Computed values

We ran DFT-r2SCAN on a Ga dangling bond (backed by three N) near the interface of SiO2 on the polar faces of Al0.25Ga0.75N (0.5 Å into the Al0.25Ga0.75N from interface 1, the metal face, (0001), of Al0.25Ga0.75N against SiO2) (remark: one site in one model; shallow levels aren't counted) and found that its stable charge with the Fermi level at the VBM of Al0.25Ga0.75N is 1 e and its stable charge with the Fermi level at the CBM of Al0.25Ga0.75N is 0.00 e.